First-principles data

With r2SCAN+rVV10, we obtain for Cd₂ZnTe₃ (Imm2, #44) an energy of formation of -0.52 eV/atom. Calculations on Rb₈Na₁₅AgSb₈Se₃₂(100) surface (I4̄, #82) with r2SCAN yield a surface energy of 0.34 J/m2.